First-principles data

optB88-vdW predicts that tetragonal C1 Co1 Cu1 La2 [P4/mmm] has a density of electronic states g(E) within roughly 0.2 eV on either side of the Fermi level of 0.576 states/eV per atom.